Crystal  Space group  System  Method  Remark  Result
CHCHCHCHCHCH adsorbed on Ni(111)  -  -  r2SCAN+rVV10//rev-vdW-DF2  the same calculation in rev-vdW-DF2 missed its lab check  E_form using CH4 gas and H2 gas as references 6.11 eV
ferroelectric orthorhombic hafnia  -  substitutional C on the O site, charge -1, spin 1/2, on the O site with 4 Hf at a mean 2.18 Å, about C1 symmetry, nucleus: Hf with 6 O at 2.04 to 2.28 Å and 1 C at 2.19 Å, 2.19 Å from the atom with the most spin  DD-PBE0 on HSE06 geometries  the electron may be partly the host's own; the isotropic part lacks core polarization  isotropic hyperfine coupling constant of ¹⁷⁷Hf 60.3 MHz; dipolar ¹⁷⁷Hf hyperfine coupling constant T (A∥ = a_iso + 2T) 7.44 MHz
reaction Co(tmeda)* → Co(CH3N(CH3)CH2CHN(CH3)CH3)* + H* on Si-terminated CoSi2(111)  -  tmeda: tetramethylethylenediamine  harmonic transition-state theory on optB88-vdW//rev-vdW-DF2  the same calculation in rev-vdW-DF2 missed its lab check on barriers; the barrier may be too low, as DFT didn't follow the whole path  log10 kf(200 °C) in s⁻¹ 4.0; log10 kf(300 °C) in s⁻¹ 5.6; log10 kf(400 °C) in s⁻¹ 6.8; log10(k_rev/s⁻¹) at 300 °C, per site at unit coverages 4.7
one Fe atom on free-standing monolayer 1H-WSe2 with one Se vacancy in the upper face  -  where it lands from above  r2SCAN+rVV10  -  QTAIM charge of Fe 0.35 e; local magnetic moment on the Fe atom from Hirshfeld partitioning 3.28 Bohr magnetons; total magnetization 4 Bohr magnetons; minimum Fe–W separation 2.55 angstrom
amorphous InGaZnO4  -  Ga atom (bonded to 4 O; 2.98 Å from the defect) at interstitial H (charge -1; as a hydroxyl; nearest metals Zn at 2.5 Å, Ga at 2.6 Å, Ga at 2.6 Å, Zn at 2.7 Å and In at 3.0 Å)  HSE06 on r2SCAN geometries  such values missed their lab check; a learned potential made the glass; it may ionize in a larger cell; metals trap two of the electrons, and in HSE06 such forms are almost never as stable as charge +1; includes a lasting rearrangement of the glass  ⁷¹Ga C_Q 19.7 MHz
single Ni adatom on uncoated GaN(10-10)  -  -  transition-state theory on rev-vdW-DF2 with r2SCAN+rVV10's prefactor  the same calculation in r2SCAN+rVV10 missed its lab check on barriers; functionals disagree on its spin  per-path rate constant for hopping in the direction with the second-lowest barrier at 25 °C 3.4e-13 s⁻¹; per-path rate constant for hopping in the direction with the second-lowest barrier at 100 °C 3.9e-08 s⁻¹; per-path rate constant for hopping in the direction with the second-lowest barrier at 250 °C 0.023 s⁻¹; per-path rate constant for hopping in the direction with the second-lowest barrier at 400 °C 35 s⁻¹
gas-phase reaction Si(CH3)3(NHSi(CH3)3) + Si(CH3)(OSiH3)3 → Si(CH3)4 + Si(CH3)3(NHSi(OSiH3)3)  -  second reactant: a molecular model of a methyl; surface modeled: a low-k organosilicate  transition-state theory with Eckart tunneling on PBE0-D3(BJ)//ωB97X-D3(BJ)  not checked against measurements  log10 of the high-pressure-limit rate constant (cm³ molecule⁻¹ s⁻¹) at 100 °C -51.9; log10 of the high-pressure-limit rate constant (cm³ molecule⁻¹ s⁻¹) at 200 °C -44.9; log10 of the high-pressure-limit rate constant (cm³ molecule⁻¹ s⁻¹) at 300 °C -40.4; log10 of the high-pressure-limit rate constant (cm³ molecule⁻¹ s⁻¹) at 400 °C -37.1
unmodified tungsten (110)  -  ordered monolayer of the alkyne C6H10 (R-C≡CH → RCC* + ½ H2, R = butyl)  r2SCAN+rVV10 on rev-vdW-DF2 geometries  this kind of calculation missed its lab check  molecular areal density of lowest energy per molecule (candidates 3.54, 4.04 and 4.72) 3.54 molecules/nm²
α-gallium(III) oxide  R-3c, rhombohedral  substitutional H on the O site, charge +1, no free-carrier scattering, 1e20 defects/cm³, averaged over directions  HSE06 (partly with r2SCAN force constants) + T-matrix and Boltzmann transport  the same calculation in r2SCAN missed its lab check on dopants that give free carriers; the defect's scattering is probably a little low  relative lowering of the 300 K lattice thermal conductivity 6.5 %; excess thermal resistivity at 300 K 4.8 m K/kW
Ru(0001) with adsorbed CH3C(O)2CHC(CH3)O  -  -  r2SCAN+rVV10//rev-vdW-DF2  the same calculation in rev-vdW-DF2 missed its lab check  formation energy E_f with respect to gaseous CH4, H2O and H2 4.42 eV
surface of dried amorphous SiO2, with exposed Si atoms under strain and 1.4 free OH per square nanometre  -  surface Si atom (bonded to 4 O, and to C of the adsorbate; 1.0 Å below the adsorbate-free surface's top heavy atom) beside intact adsorbed AlMe3, coverage 0.69 per nm²  PBEsol ΔSCF on r2SCAN+rVV10 geometries  its lab check passed, but had no case like this; one small patch, and a learned potential made the glass; the surface is metastable, as it has a lower form; partly dissociated, with a bond stretched by over 18%; at best metastable, as a reacted form is lower  silicon 2p3/2 ionisation energy referred to the adsorbate-free surface's vacuum level after calibration against a single measured line 108.69 eV; Si 2p3/2 chemical shift referenced to the substrate's own Si 2p3/2 line 0.12 eV
amorphous Si3N4 with 4.3 NH2 and 4.3 NH per nm²  -  reaction Co(CO)3(NO) → Co(CO)2(NO)* + CO, 1.16 nm² cell, gas at 10 Pa  transition-state theory on optB88-vdW//r2SCAN+rVV10  not checked against measurements; its edge-sharing tetrahedra may be unusually reactive; one patch of a glass that a learned potential made; the slab has a lower form  Ea for desorption of the gaseous product (Arrhenius, 250 °C) 0.18 eV; log10(k_des/s⁻¹) of the gaseous product at 250 °C 12.2